DFT results

crystal, symmetry, theory, maximum spin moment within an atomic sphere [Bohr magnetons], avg. spin splitting (VBM − 1 eV to VBM) [eV], mean spin splitting ⟨ΔE_s⟩ of the empty bands (lowest 1 eV) [eV], E(best non-AM order) − E(best AM order) [meV per magnetic atom]
U2Ta3Ge4, "Pnma, no. 62", r²SCAN, 2.18, 0.014, 0.024, 5.6